Computed values

Calculations on the gas-phase dissociative ionization e⁻ + VEt3(OH) → VEt2(OH) + C2H5⁺ + 2 e⁻ with PBE0-D3(BJ)//ωB97X-D3(BJ) (remark: not checked against measurements) yield a thermochemical threshold energy at 0 K of 10.10 eV.
With hybrid DFT (HSE06), we obtain for a near-interface interstitial H atom in the Si3N4-on-GaN(1-100) stack (z = 4.6 Å into a-Si3N4 (z = 0 at interface 2), nearest bonded atoms 1 N at q = +1 and 1 Si at q = -1) (remark: one site in one model; a metastable level; this method missed its lab check) a transition level above valence band of GaN (0/-1) of 1.60 eV, a transition level below conduction band of GaN (0/-1) of 1.61 eV, a transition level above valence band of amorphous Si3N4 (0/-1) of 0.67 eV and a transition level below conduction band of amorphous Si3N4 (0/-1) of 3.78 eV.